{"compound": "manganese zinc antimonide (Mn2ZnSb2)", "space_group": "#38", "method": "r2SCAN", "formation energy [eV atom⁻¹]": 0.0}
{"compound": "calcium iridium oxide (CaIrO4)", "space_group": "#60", "method": "r2SCAN", "formation energy [eV atom⁻¹]": -1.7}
{"compound": "Ca3YAlTi3O12", "space_group": "Pc", "method": "B3LYP", "formation energy [eV atom⁻¹]": -3.5}
{"compound": "titanium ruthenium sulfide (TiRuS3)", "space_group": "#2", "method": "r²SCAN+rVV10", "formation energy [eV atom⁻¹]": -1.1}
{"compound": "zirconium iron silicide (ZrFe3Si2)", "space_group": "#191", "method": "r2SCAN", "formation energy [eV atom⁻¹]": -0.5}
{"compound": "Ba2WPN5", "space_group": "P-1", "method": "r2SCAN", "formation energy [eV atom⁻¹]": -1.1}
{"compound": "cobalt scandium vanadium nitride (CoSc2VN4)", "space_group": "#31", "method": "r2SCAN", "formation energy [eV atom⁻¹]": -1.3}
{"compound": "Y-Fe-Ni compound Y2FeNi9", "space_group": "#71", "method": "r2SCAN", "formation energy [eV atom⁻¹]": -0.3}
{"compound": "Nb-Mo-Sn compound NbMoSn2", "space_group": "#13", "method": "r2SCAN", "formation energy [eV atom⁻¹]": 0.0}
{"compound": "ThCu5Sb3", "space_group": "P21/m", "method": "r²SCAN+rVV10", "formation energy [eV atom⁻¹]": -0.2}
{"compound": "nickel cobalt molybdenum sulfide (NiCoMoS4)", "space_group": "#91", "method": "r²SCAN+rVV10", "formation energy [eV atom⁻¹]": -0.6}
{"compound": "manganese titanium nitride (MnTi3N4)", "space_group": "#221", "method": "PBEsol", "formation energy [eV atom⁻¹]": -1.5}
{"compound": "thallium indium tantalum sulfide (Tl2InTaS5)", "space_group": "#7", "method": "r2SCAN", "formation energy [eV atom⁻¹]": -0.8}
{"compound": "Y4InN5", "space_group": "R-3m", "method": "r2SCAN", "formation energy [eV atom⁻¹]": -1.6}
{"compound": "Zr2TiBe3Si3", "space_group": "P-62m", "method": "r2SCAN", "formation energy [eV atom⁻¹]": -0.7}
{"compound": "nickel palladium fluoride (NiPd2F6)", "space_group": "#14", "method": "r²SCAN+U+rVV10", "formation energy [eV atom⁻¹]": -1.7}